DFT results

compound, space group, case, theory, theoretical bandgap energy [eV]
ordered Sn0.5Ge0.5, Pmma, "(0 0 1) face, H-passivated thin film, t = 18.5 Å", optPBE-vdW, 0.00
AgCu3, Imma, "(0 0 1) face, 7.4 Å thick layer", DFT-PBEsol, 0.00